Relaxed structures from a DFT study of N on B's site at the perfect screw dislocation in BN (F-43m)

They can include metastable forms and reference structures, such as a clean host or a free molecule. Learned potentials proposed many of the starting structures, and made any amorphous part.

The defect in the dipole's cell (B287N289), relaxed in r2SCAN:
576
Lattice="13.5706 -12.5353 1.2763 13.1723 12.5353 -1.2763 0 0 10.2107" pbc="T T T"
N 7.884 5.999 -0.608
B 9.374 6.504 -0.483
N 9.375 8.055 -0.464
N 10.877 3.889 -0.353
N 16.784 6.027 -0.354
B 18.263 6.553 -0.429
N 15.317 3.929 -0.269
B 12.353 4.421 -0.31
B 16.787 4.466 -0.323
N 12.346 5.985 -0.336
B 13.82 6.52 -0.31
N 13.813 8.085 -0.285
B 10.853 8.58 -0.344
B 15.283 8.621 -0.278
N 10.851 10.138 -0.258
N 13.873 1.823 -0.152
B 15.33 2.363 -0.185
N 15.265 10.188 -0.199
B 12.307 10.68 -0.173
N 12.469 -0.291 0.032
N 16.834 -0.242 0.024
B 9.504 0.195 0.011
B 25.094 0.229 0.013
B 2.742 0.285 0.024
B 13.909 0.253 -0.015
B 18.274 0.281 -0.019
B 16.905 -1.812 0.191
N 8.15 -0.385 0.246
B 7.047 0.388 0.244
N 2.709 1.852 0.168
N 11.043 -2.4 0.254
B 4.16 2.4 0.251
N 4.161 3.955 0.34
N 19.947 -2.308 0.449
N 9.573 -4.484 0.456
B 19.947 -3.888 0.505
B 8.082 -1.859 0.482
N 20.615 0.46 0.516
N 7.129 1.866 0.506
B 22.082 2.37 0.472
N 22.027 3.91 0.515
B 5.638 4.479 0.456
B 7.13 6.541 0.598
B 21.445 -1.843 0.733
B 6.574 -3.901 0.767
N 6.571 -2.337 0.815
N 20.582 1.895 0.756
B 8.648 2.334 0.792
N 8.64 3.897 0.762
B 19.009 4.473 0.824
N 10.121 5.976 0.84
N 19.013 6.026 0.801
N 5.087 -4.421 0.867
N 17.533 3.95 0.942
B 10.128 4.414 0.863
B 11.601 6.502 0.918
B 16.039 6.542 0.944
N 11.597 8.063 0.944
N 21.547 -0.276 1.001
B 17.538 2.39 1.031
N 13.101 3.906 1
B 14.571 4.443 0.995
N 14.565 6.008 0.967
N 16.032 8.107 0.966
B 13.067 8.598 1.001
B 3.551 -1.808 1.084
N 11.659 1.799 1.081
N 16.079 1.848 1.115
B 13.118 2.339 1.082
N 13.055 10.163 1.081
B 14.511 10.705 1.12
N 25.852 -0.287 1.246
N 10.287 -0.319 1.344
N 14.657 -0.264 1.304
N 3.497 -0.235 1.254
N 18.947 -0.247 1.306
B 11.713 0.224 1.267
B 0.55 0.257 1.293
B 4.922 0.323 1.333
B 16.097 0.278 1.259
B 22.928 0.258 1.309
B 14.7 -1.832 1.433
N 11.869 -10.733 1.474
B 13.326 -10.193 1.473
N 13.246 -2.374 1.471
N 17.672 -2.336 1.545
B 10.296 -1.879 1.527
N 4.906 1.88 1.525
N 13.305 -8.627 1.555
B 14.773 -8.088 1.56
N 14.764 -6.527 1.587
B 11.802 -6.03 1.633
B 16.237 -5.99 1.61
N 11.795 -4.474 1.605
N 16.227 -4.43 1.587
B 13.263 -3.937 1.55
B 17.703 -3.896 1.627
B 19.137 -1.765 1.56
N 22.831 1.802 1.605
B 10.34 -8.111 1.689
N 10.324 -6.558 1.71
N 8.834 -2.42 1.703
B 6.366 2.412 1.707
N 19.213 -6.504 1.754
B 8.827 -3.951 1.775
N 6.388 3.948 1.781
N 20.701 -4.434 1.863
B 7.884 4.443 1.949
B 21.259 4.44 1.882
N 7.883 6 1.943
B 7.329 -6 1.953
N 7.329 -4.445 1.959
B 22.194 -3.936 2.033
N 19.769 3.926 2.041
N 22.197 -2.382 2.088
B 19.746 2.379 2.14
B 9.372 6.509 2.066
B 18.264 6.551 2.123
N 9.371 8.064 2.083
B 4.336 -3.899 2.202
B 5.786 -1.795 2.25
N 9.426 1.78 2.228
N 10.877 3.889 2.199
B 12.353 4.421 2.242
B 16.786 4.466 2.229
N 12.346 5.986 2.216
N 16.784 6.026 2.199
B 13.82 6.521 2.243
B 10.85 8.584 2.205
N 4.317 -2.327 2.281
B 23.672 -1.869 2.289
N 18.285 1.872 2.31
B 10.894 2.318 2.281
N 15.317 3.93 2.283
N 13.813 8.085 2.267
B 15.283 8.621 2.275
N 10.845 10.142 2.289
N 13.873 1.823 2.401
B 15.33 2.365 2.367
N 15.265 10.188 2.353
B 12.304 10.681 2.379
N 1.302 -0.261 2.529
N 23.675 -0.304 2.489
N 5.696 -0.206 2.534
B 13.909 0.253 2.54
B 18.279 0.312 2.497
N 12.469 -0.291 2.586
N 16.842 -0.238 2.588
B 9.504 0.194 2.564
B 25.105 0.233 2.567
B 2.742 0.285 2.577
N 14.079 -10.709 2.708
B 15.532 -10.166 2.744
B 12.498 -1.857 2.724
B 16.912 -1.808 2.745
N 2.709 1.852 2.721
B 11.12 -10.202 2.829
N 15.519 -8.603 2.826
N 14.01 -4.451 2.838
B 15.478 -3.914 2.83
N 11.043 -2.401 2.807
N 15.455 -2.35 2.753
N 8.15 -0.386 2.799
B 7.047 0.388 2.797
B 4.16 2.399 2.804
N 11.088 -8.64 2.908
B 12.56 -8.108 2.865
B 16.987 -8.063 2.88
N 12.548 -6.548 2.888
N 16.984 -6.506 2.909
B 14.02 -6.012 2.863
B 11.049 -3.956 2.893
N 4.161 3.954 2.893
B 9.575 -6.033 3.033
B 18.463 -5.977 2.983
N 9.573 -4.486 3.009
N 18.458 -4.418 2.961
N 19.942 -2.335 3.009
B 8.082 -1.859 3.035
B 5.638 4.478 3.009
B 19.943 -3.893 3.057
N 7.129 1.866 3.058
B 22.02 2.341 3.053
N 22.014 3.895 3.071
N 8.083 -6.543 3.161
B 7.129 6.539 3.152
B 6.574 -3.901 3.32
B 21.443 -1.855 3.319
N 20.506 1.859 3.331
B 8.648 2.334 3.344
N 8.639 3.897 3.314
N 19.014 6.019 3.35
N 5.087 -4.422 3.42
N 6.571 -2.337 3.368
B 10.127 4.415 3.415
B 19.009 4.465 3.377
N 10.12 5.977 3.391
N 21.518 -0.38 3.513
B 20.4 0.383 3.547
N 17.533 3.947 3.494
B 14.571 4.443 3.548
N 14.565 6.007 3.52
B 11.6 6.503 3.469
B 16.039 6.542 3.497
N 11.596 8.064 3.495
N 16.032 8.106 3.519
B 3.551 -1.808 3.637
N 11.659 1.799 3.634
B 13.118 2.339 3.635
B 17.533 2.391 3.586
N 13.101 3.907 3.552
B 13.066 8.599 3.553
N 13.053 10.163 3.633
N 16.078 1.85 3.668
B 14.509 10.705 3.672
N 25.851 -0.287 3.798
N 3.497 -0.235 3.807
B 11.713 0.225 3.821
B 22.875 0.202 3.815
B 0.549 0.256 3.847
B 16.102 0.281 3.814
N 10.287 -0.319 3.897
N 14.661 -0.263 3.859
N 19.064 -0.212 3.854
B 4.922 0.323 3.886
N 11.872 -10.731 4.029
B 13.327 -10.191 4.029
N 13.247 -2.374 4.024
B 14.702 -1.831 3.987
N 13.306 -8.626 4.109
B 14.773 -8.088 4.114
N 14.765 -6.526 4.14
N 16.229 -4.428 4.139
B 13.263 -3.937 4.103
N 17.685 -2.328 4.099
B 10.295 -1.88 4.08
B 19.155 -1.794 4.128
N 4.906 1.879 4.078
B 10.331 -8.12 4.245
B 11.801 -6.033 4.187
B 16.238 -5.989 4.163
N 11.794 -4.475 4.158
B 17.706 -3.895 4.179
N 22.801 1.777 4.156
N 10.321 -6.563 4.263
N 19.212 -6.506 4.307
B 8.827 -3.952 4.328
N 8.834 -2.42 4.256
B 6.366 2.412 4.26
N 6.388 3.947 4.334
N 20.7 -4.442 4.418
B 21.253 4.438 4.439
B 7.329 -6.003 4.506
N 7.329 -4.447 4.512
B 7.884 4.442 4.502
N 7.883 5.997 4.497
B 22.196 -3.945 4.594
N 19.76 3.939 4.607
B 9.373 6.504 4.62
N 9.374 8.052 4.639
N 22.204 -2.412 4.657
B 19.735 2.403 4.693
B 18.264 6.549 4.676
B 4.336 -3.9 4.754
N 4.317 -2.328 4.834
B 23.666 -1.876 4.845
B 5.786 -1.796 4.803
N 9.426 1.78 4.781
B 10.894 2.318 4.833
N 10.877 3.89 4.751
N 15.317 3.93 4.836
B 12.352 4.422 4.795
B 16.786 4.465 4.783
N 12.345 5.986 4.769
N 16.784 6.025 4.751
B 13.819 6.521 4.795
N 13.812 8.085 4.82
B 10.85 8.581 4.759
B 15.282 8.621 4.827
N 10.848 10.136 4.844
N 18.279 1.873 4.867
B 15.33 2.365 4.921
N 15.264 10.188 4.906
B 12.302 10.679 4.931
N 23.658 -0.319 5.031
N 13.873 1.823 4.954
N 1.3 -0.262 5.082
N 12.47 -0.291 5.139
N 5.696 -0.206 5.087
N 16.865 -0.238 5.134
B 9.504 0.194 5.117
B 25.087 0.226 5.115
B 2.741 0.284 5.13
B 13.911 0.253 5.093
B 18.293 0.315 5.059
N 14.077 -10.71 5.263
B 15.531 -10.167 5.297
N 15.459 -2.348 5.305
B 12.498 -1.857 5.277
B 16.919 -1.809 5.299
B 7.047 0.388 5.35
N 2.708 1.852 5.274
B 11.097 -10.216 5.382
N 15.518 -8.603 5.379
B 12.554 -8.113 5.418
B 16.986 -8.064 5.433
N 12.545 -6.551 5.441
B 14.019 -6.013 5.416
N 14.01 -4.452 5.39
B 11.048 -3.957 5.446
B 15.48 -3.913 5.383
N 11.043 -2.401 5.359
N 8.15 -0.386 5.352
B 4.159 2.399 5.357
N 4.16 3.953 5.445
N 11.078 -8.648 5.461
N 16.983 -6.506 5.462
B 18.463 -5.979 5.536
N 18.457 -4.42 5.514
B 9.573 -6.035 5.586
N 9.572 -4.487 5.562
B 19.944 -3.898 5.61
N 19.941 -2.338 5.561
B 8.082 -1.86 5.587
N 7.129 1.866 5.611
B 22.011 2.33 5.608
N 22.009 3.891 5.625
B 5.638 4.478 5.562
N 8.082 -6.543 5.714
B 7.129 6.537 5.705
B 6.574 -3.902 5.872
N 6.571 -2.338 5.921
B 21.451 -1.859 5.879
N 20.5 1.86 5.897
B 8.648 2.334 5.897
N 8.639 3.896 5.867
B 19.008 4.468 5.934
N 10.12 5.974 5.946
N 19.012 6.022 5.906
N 5.088 -4.424 5.971
N 17.532 3.947 6.049
B 10.128 4.414 5.968
B 11.6 6.502 6.023
B 16.038 6.542 6.049
N 11.596 8.062 6.049
N 21.521 -0.387 6.109
B 17.532 2.389 6.144
N 13.101 3.907 6.105
B 14.571 4.443 6.101
N 14.565 6.007 6.072
N 16.032 8.106 6.071
B 13.066 8.599 6.106
B 3.55 -1.808 6.189
B 20.413 0.382 6.158
N 11.659 1.799 6.186
N 16.078 1.848 6.221
B 13.118 2.339 6.188
N 13.053 10.163 6.186
B 14.509 10.705 6.225
N 25.846 -0.29 6.349
N 10.286 -0.319 6.449
N 14.665 -0.264 6.408
N 3.496 -0.235 6.359
N 19.067 -0.213 6.412
B 11.713 0.224 6.373
B 22.871 0.193 6.37
B 0.544 0.255 6.398
B 4.921 0.323 6.439
B 16.11 0.279 6.366
B 14.703 -1.832 6.538
N 11.86 -10.737 6.581
B 13.319 -10.195 6.58
N 13.247 -2.375 6.575
B 10.295 -1.88 6.632
N 4.906 1.88 6.63
N 13.301 -8.629 6.661
B 14.771 -8.09 6.666
N 14.763 -6.527 6.692
B 11.799 -6.035 6.739
B 16.237 -5.99 6.716
N 11.793 -4.476 6.711
N 16.228 -4.429 6.692
B 13.263 -3.937 6.655
B 17.705 -3.897 6.732
N 17.684 -2.329 6.652
B 19.157 -1.796 6.683
N 22.796 1.774 6.715
B 10.326 -8.124 6.798
N 10.319 -6.565 6.816
N 8.834 -2.42 6.808
B 6.366 2.412 6.813
N 19.211 -6.507 6.86
B 8.826 -3.952 6.881
N 6.388 3.947 6.887
N 20.7 -4.445 6.971
B 21.251 4.436 6.991
B 7.328 -6.002 7.059
N 7.328 -4.446 7.064
B 22.198 -3.951 7.147
B 7.884 4.442 7.056
N 7.883 5.997 7.051
N 22.208 -2.425 7.209
N 19.759 3.937 7.165
B 9.374 6.503 7.175
B 18.263 6.553 7.229
N 9.375 8.053 7.195
B 4.336 -3.899 7.307
N 9.426 1.78 7.333
B 19.737 2.387 7.261
N 10.877 3.889 7.305
B 12.353 4.421 7.348
B 16.787 4.465 7.337
N 12.346 5.985 7.322
N 16.784 6.026 7.304
B 13.82 6.521 7.348
B 10.851 8.58 7.314
N 4.317 -2.328 7.386
B 23.668 -1.881 7.398
B 5.786 -1.795 7.355
N 18.278 1.867 7.425
B 10.894 2.318 7.386
N 15.317 3.929 7.389
N 13.813 8.085 7.373
B 15.283 8.621 7.38
N 10.848 10.137 7.401
N 13.873 1.823 7.506
B 15.331 2.364 7.474
N 15.265 10.188 7.458
B 12.303 10.679 7.486
N 1.298 -0.262 7.634
N 23.664 -0.323 7.587
N 5.696 -0.206 7.639
B 13.911 0.253 7.644
B 18.299 0.301 7.628
N 12.469 -0.291 7.69
N 16.859 -0.241 7.684
B 9.504 0.194 7.669
B 25.087 0.223 7.667
B 2.74 0.284 7.682
N 14.074 -10.711 7.814
B 15.529 -10.167 7.849
B 12.497 -1.857 7.828
B 16.913 -1.81 7.849
N 2.708 1.852 7.826
B 11.091 -10.22 7.935
N 15.517 -8.604 7.931
N 14.008 -4.453 7.942
B 15.478 -3.915 7.935
N 11.043 -2.401 7.911
N 15.456 -2.35 7.856
N 8.15 -0.386 7.904
B 7.047 0.388 7.902
B 4.159 2.399 7.909
N 11.076 -8.65 8.014
B 12.552 -8.115 7.97
B 16.985 -8.064 7.985
N 12.544 -6.552 7.994
N 16.982 -6.507 8.014
B 14.017 -6.014 7.968
B 11.048 -3.957 7.998
N 4.16 3.954 7.998
B 9.572 -6.035 8.138
B 18.462 -5.979 8.088
N 9.572 -4.486 8.114
N 18.456 -4.42 8.067
N 19.936 -2.337 8.106
B 8.082 -1.859 8.139
B 5.638 4.479 8.115
B 19.943 -3.896 8.161
N 7.129 1.866 8.164
B 22.004 2.327 8.166
N 22.009 3.893 8.178
N 8.081 -6.543 8.267
B 7.129 6.54 8.258
B 6.574 -3.901 8.425
B 21.45 -1.851 8.409
B 8.648 2.333 8.45
N 8.64 3.896 8.42
N 5.087 -4.421 8.524
N 6.571 -2.337 8.473
N 20.491 1.856 8.485
B 10.128 4.414 8.522
B 19.008 4.476 8.481
N 10.121 5.974 8.499
N 19.012 6.027 8.458
N 21.528 -0.404 8.649
N 17.533 3.948 8.602
N 14.565 6.007 8.625
B 11.601 6.502 8.576
B 16.039 6.542 8.602
N 11.597 8.062 8.603
N 16.032 8.107 8.624
B 3.551 -1.808 8.741
N 11.659 1.799 8.739
B 13.118 2.339 8.74
B 17.537 2.386 8.698
N 13.101 3.906 8.658
B 14.571 4.443 8.654
B 13.067 8.598 8.659
N 13.054 10.163 8.739
N 16.08 1.847 8.775
B 14.51 10.705 8.778
N 25.845 -0.289 8.904
N 3.497 -0.235 8.911
B 11.713 0.224 8.925
B 22.864 0.174 8.914
B 16.103 0.277 8.916
N 10.287 -0.319 9.002
N 14.659 -0.265 8.958
N 19.021 -0.235 8.962
B 0.545 0.256 8.951
B 4.921 0.323 8.991
B 20.406 0.352 8.964
N 11.861 -10.737 9.133
B 13.319 -10.195 9.132
N 13.245 -2.375 9.127
B 14.699 -1.833 9.09
N 13.302 -8.629 9.213
B 14.771 -8.09 9.218
N 14.763 -6.528 9.245
N 16.227 -4.43 9.245
B 13.262 -3.938 9.208
N 17.675 -2.335 9.204
B 10.295 -1.879 9.185
B 19.136 -1.789 9.218
N 4.906 1.88 9.183
B 10.327 -8.124 9.348
B 11.799 -6.034 9.291
B 16.237 -5.99 9.268
N 11.793 -4.476 9.263
B 17.702 -3.897 9.284
N 22.805 1.786 9.27
N 10.319 -6.564 9.368
N 19.212 -6.505 9.413
B 8.827 -3.951 9.433
N 8.834 -2.419 9.361
B 6.366 2.412 9.365
N 6.388 3.948 9.439
N 20.701 -4.438 9.525
B 21.26 4.449 9.537
B 7.328 -5.999 9.61
N 7.329 -4.445 9.617
B 7.884 4.442 9.608
B 22.199 -3.95 9.703
N 19.762 3.957 9.715
N 22.212 -2.418 9.767
B 19.75 2.434 9.767
B 4.336 -3.898 9.859
N 4.317 -2.327 9.939
B 5.786 -1.795 9.908
N 9.426 1.78 9.886
B 10.894 2.318 9.939
B 23.672 -1.879 9.957
N 18.294 1.869 9.983
N 1.301 -0.261 10.187
N 23.66 -0.314 10.153
N 5.696 -0.206 10.191
N 14.076 -10.711 10.366
B 15.53 -10.167 10.401
N 15.451 -2.352 10.409
B 12.497 -1.857 10.381
B 11.102 -10.217 10.482
N 15.518 -8.603 10.484
B 12.555 -8.112 10.521
B 16.987 -8.063 10.538
N 12.545 -6.55 10.546
B 14.018 -6.014 10.521
N 14.008 -4.453 10.495
B 15.476 -3.916 10.488
N 11.082 -8.646 10.565
N 16.984 -6.505 10.567
B 18.465 -5.976 10.641
N 18.46 -4.413 10.62
B 11.049 -3.955 10.551
B 9.575 -6.031 10.69
N 8.084 -6.537 10.818
